{"compound": "LuSi₂NbO₈", "space_group": "#119", "method": "DFT (PBE)", "hole mass (harmonic mean over directions) [m_e]": 3.084}
{"compound": "NbW", "space_group": "#65", "method": "r2SCAN meta-GGA", "volume [Å³ per atom]": 17}
{"compound": "Li6CoSn2", "space_group": "P-62m", "method": "DFT-LDA", "remark": "doubtful", "density of states within about 0.2 eV of the Fermi level [states/eV per atom]": 0.634}
{"compound": "gallium sesquisulfide", "space_group": "#169", "system": "under 2 GPa", "method": "DFT-LDA", "hole mass (harmonic mean over directions) [m_e]": 0.716}